Computed values

* Be+Sn co-substituted AlN in the zinc blende structure (cation site fractions: Be 25%, Sn 25%), fully relaxed, single Al24Be12Sn12N48 SQS: r2SCAN+rVV10 N effective coordination number 3.8, average bond length of N 1.905 Å
* initially bare Si(100), with buckled dimers (p(2×2)), then modified (added HBr: 5.1 per nm²), recoil ejection of SiHBr from the surface, kick along the outward normal to the group SiHBr as a whole, which has 2 Si-Si bonds to the surface and whose Si lies 2.12 Å below the highest atom, 1.18 nm² cell at 0 K, one trajectory after a recoil of 10.37 eV: r2SCAN molecular dynamics potential energy gained by the system at time 121.1 fs 7.61 eV, potential energy gained by the system at time 147.5 fs 6.96 eV
* alpha-Al2O3 (space group R-3c), Y on Al's site next to a vacancy of Al, charge 0, spin 1/2, about C1 symmetry, nucleus: Y with 7 O at 2.09 to 2.83 Å, part of the defect, 7.11 Å from the atom with the most spin: r2SCAN on HSE06 geometries (remark: a lower, rearranged state exists; the isotropic part lacks core polarization) ⁸⁹Y isotropic hyperfine coupling constant -0.02 MHz, axial component b of the ⁸⁹Y hyperfine tensor (where A∥ = a + 2b) -0.05 MHz
* indium zinc oxide (amorphous, 1 In per 3 Zn), O atom (bonded to 1 In and 3 Zn; 2.78 Å from the defect) at an O vacancy (charge 0; the missing O was bonded to 2 In and 1 Zn; nearest metals In at 2.0 Å, In at 2.1 Å, Zn at 2.6 Å, Zn at 2.8 Å and Zn at 3.4 Å): r2SCAN (remark: not checked against measurements; a learned potential made the glass; it may ionize in a larger cell; with the core hole its sign may differ) O 1s XPS binding energy shift (initial-state approximation) referenced to the mean of all O sites in the defect-free film 0.30 eV, initial-state contribution to the O 1s binding energy shift, referenced to the same atom with no defect present 0.19 eV
* ZnGaInO4 (space group No. 10), O self-interstitial next to the O self-interstitial, ordered cation arrangement, net magnetization 0 μB (q = +2), 1 μB (q = +1), local-minimum rather than ground-state structure for q = +2: DD-r2SCAN (remark: one charge is never the lowest (negative U); the pair isn't bound at some charges) mass-weighted displacement ΔQ between charge states +2 and +1 7.53 amu^½ Å, largest single-atom relaxation between charge states +2 and +1 0.93 Å
* the reaction N2O* → N2* + O* on Mo(110) precovered with 2.3 (Cp) per nm², 1.75 nm² cell: RPBE//rev-vdW-DF2 transition-state energy relative to the separately adsorbed products 2.73 eV, ETS − E(gas-phase reactant) -1.91 eV
* a Ga vacancy with added H near the interface of Al2SiO5 on GaN(0001), 3.5 Å into the GaN from interface 1, the Ga face, (0001), of GaN against Al2SiO5: r2SCAN (remark: one site in one model; includes a wider rearrangement of the stack; a broken-symmetry spin state; not checked against measurements) H binding energy at fixed charge state q = +1 (free-atom reference, positive = bound) 3.61 eV
* amorphous In-Ga-Zn-O (In:Ga:Zn = 5:1:3), O atom (bonded to 3 In and 1 Zn; 3.24 Å from the defect) at an O vacancy with one H 3.7 Å away (charge +1; as H on metal; the missing O was bonded to 3 In and 1 Zn; the metals nearest to the vacant site are Zn at 1.6 Å, In at 2.1 Å, In at 2.6 Å, Zn at 3.0 Å and In at 3.0 Å): r2SCAN (remark: not checked against measurements; a learned potential made the glass; without the cell's charged background, about 0.2 eV higher per unit of positive charge; with the core hole its sign may differ) O 1s XPS binding energy shift (initial-state approximation) referenced to the mean of all O sites in the defect-free film -0.20 eV, initial-state contribution to the O 1s binding energy shift, referenced to the same atom with no defect present -0.23 eV
* (Mg, Hf)-codoped wurtzite AlN (12.5% and 12.5% of cation sites, respectively) with the dopants ordered into continuous columns parallel to c, zero stress, Al36Mg6Hf6N48 supercell, homogeneous polarization switching via the layered hexagonal phase: r2SCAN (remark: the same calculation in r2SCAN+rVV10 missed its lab check; real films switch at far lower fields) Ec,int from the path's maximum slope, forward direction 22.4 MV/cm, backward-switching intrinsic Ec, from the steepest gradient of the energy–polarization path 21.6 MV/cm
* CH3C(CH2)OH(ads) on RuAl(110) with Al/Ru termination: optB88-vdW//rev-vdW-DF2 (remark: the same calculation in rev-vdW-DF2 missed its lab check on binding energies) harmonic-oscillator adsorption free energy at 10 Pa, 200 °C 0.02 eV, harmonic-oscillator adsorption free energy at 10 Pa, 300 °C 0.31 eV, harmonic-oscillator adsorption free energy at 10 Pa, 400 °C 0.59 eV
* indium gallium oxide (amorphous, 1 In per 2 Ga), O atom (bonded to 3 In and 1 Ga; to 2 In and 1 Ga without the defect; 2.40 Å from the defect) at interstitial H (charge -1; as H on metal; nearest metals Ga at 1.8 Å, In at 2.0 Å, In at 2.1 Å, Ga at 3.0 Å and Ga at 3.6 Å): r2SCAN (remark: such values missed their lab check; a learned potential made the glass; usually not the lowest form at this charge) ¹⁷O quadrupole coupling constant (C_Q) 2.57 MHz, EFG asymmetry parameter η 0.38
* InP, Be-for-In substitution next to a Si-for-In substitution, charge 0, atom: Si with 4 P at 2.30 to 2.31 Å, part of the defect: PBEsol ΔSCF on r2SCAN geometries (remark: such values missed their lab check; one k-point can split like atoms by about 0.3 eV; the frozen core may make Si's shifts 10 to 20% too large) ΔEB(Si 2p) relative to Si_In (q = +1) -0.26 eV
* the gas-phase oxidative addition Rh(MeCp) + CH4 → RhH(MeCp)(CH3): ωB97X-D3(BJ) relative entropy of the step-2-of-2 transition state with respect to the separated reactants at 298 K and 1 bar, triplet pathway -122.9 J/(mol K), zero-point energy correction to the transition-state enthalpy of step 2 of 2 relative to separated reactants, triplet pathway -7.1 kJ/mol
* α-cristobalite SiO2(101) with 4.9 single silanols per nm², etch step (*O)SiF3 + HF(g) + NH3(g) → *OH + NH3(g) + SiF4(g) (HF breaking the last Si-O back bond, with NH3 as the proton's relay; once the site has reacted with 2 HF), 1.63 nm² cell: rev-vdW-DF2//r2SCAN+rVV10 (remark: r2SCAN+rVV10 missed its lab check on barriers; a higher saddle may lie on the way; a lower path may exist) intrinsic activation energy (relative to the adsorbed reactant) 1.01 eV, relative energy of the transition state, with the separated reactants as zero -0.81 eV, energy barrier of the back reaction from an intermediate 0.43 eV, largest cumulative energy rise from any state to a later one on the reaction and desorption pathway 1.62 eV
* baddeleyite (ZrO2), Mn-for-Zr substitution, total magnetic moment 4 μB for q = +1 and 3 μB for q = 0: HISS + one-dimensional multiphonon theory with HSE06 coupling (remark: the spin is unsure; the host also self-traps holes; near or past the s-wave limit, so it only shows fast capture; such values missed their lab check badly, and real capture can be far faster) hole-capture cross section of the 0 charge state at room temperature, direct multiphonon process 4.3e-14 cm²
* bare GaAs(110), surface As atom (bonded to 3 Ga, and to Cl of the adsorbate; 0.4 Å below the adsorbate-free surface's top heavy atom) beside reacted Cl2 (split into Cl (on As) and Cl (on Ga)), coverage 0.74 per nm²: r2SCAN ΔSCF on r2SCAN+rVV10 geometries (remark: its lab check passed, but had no case like this; its calibration, in a metal, may not carry over; other products may be lower) EB(As 3d5/2) (adsorbate-free surface E_vac = 0, calibrated to one experimental line) 46.88 eV
* Al(C2H5)2* + CuI* → Al(C2H5)2I* + Cu* step on the (101) facet of θ-phase CuAl2 with Al/Cu termination: RPBE//rev-vdW-DF2 (remark: this method puts whole depositions too far uphill; a bond is so stretched that an adsorbate may be little more than its pieces) reaction energy for separately adsorbed reactants and products -0.13 eV
* AlI3 on Al-terminated NiAl(100): rev-vdW-DF2 (remark: some starts fell apart, so it may be short-lived) shortest Al_ads–Al_surf distance 2.54 Å, minimum bond length from adsorbed-species iodine to surface aluminum 2.70 Å, r_max(Al–I), adsorbate-internal bonds 3.00 Å
* Mo_Si defect near the amorphous SiO2/1L MoS2 interface, 4.2 Å from interface 2 in a-SiO2, coordinated by 4 O: HSE06+D3(BJ) (remark: one site in one model; this method missed its lab check) E(+1/0) − Ev, 1L-MoS2 0.54 eV, (+1/0) transition level below the conduction band minimum of monolayer MoS2 1.58 eV, (+1/0) charge transition level above the a-SiO2 VBM 3.29 eV, E_CBM(a-SiO2) − ε(+1/0) 4.18 eV
* the first intermediate in the aqueous cleavage of the Si-Si bond of SiF3-Si(OH)3 (a cluster model of silicon) by F⁻, 3 further explicit waters, etchant at 1 mol/L, associative path; at this point: adduct: ωB97M-V/SMD//B3LYP-D4 WBI(Si–Si_leaving) 0.81, IAO partial charge of the central Si 1.57 e, leaving Si atom charge (IAO) 1.45 e
* HfO2 (space group No. 29), Si-for-Hf substitution next to a Hf vacancy, charge -4, C1 symmetry, local vibrational mode: the highest of 3, mainly a stretch of O-Si: RPBE at r2SCAN's lattice (remark: its lab check passed, but had no case like this) ω_harm 1041 1/cm
* wet-etch intermediate for breaking the Ti-N bond of TiF3-NHTi(OH)3 (cluster model for the oxidised surface of Ti nitride) with aqueous H3PO4, 3 further explicit waters, etchant at 1 mol/L, a path on which the metal first binds the new group; at this point: with the bond whole and a new group other than water on the metal: ωB97M-V/SMD//B3LYP-D4 Ti(central)–N(leaving) Wiberg index 0.62, IAO partial charge of the central Ti 1.61 e, leaving N atom charge (IAO) -0.90 e
* Mg at the Σ13 (510)[001] symmetric tilt grain boundary in fcc Al, solute on the roomiest Al site, 1.22 nm² of boundary per solute atom: r2SCAN (remark: this method missed its lab check) E_seg relative to a substitutional site in bulk Al (negative if bound) -0.62 eV
* 4H-SiC, C-on-Si antisite next to a Cl-for-C substitution, 4H polytype, charge 0, spin 1/2, on the hexagonal site of C and the quasi-cubic site of Si, about Cs symmetry, nucleus: Cl with 3 Si at 2.18 to 2.51 Å, part of the defect, 2.51 Å from the atom with the most spin: PBEsol on HSE06 geometries (remark: the isotropic part lacks core polarization; in a test radical the isotropic part was over 25% off the all-electron value) ³⁵Cl isotropic HFCC 31.0 MHz, ³⁵Cl dipolar hyperfine constant T (A∥ = a_iso + 2T) 2.60 MHz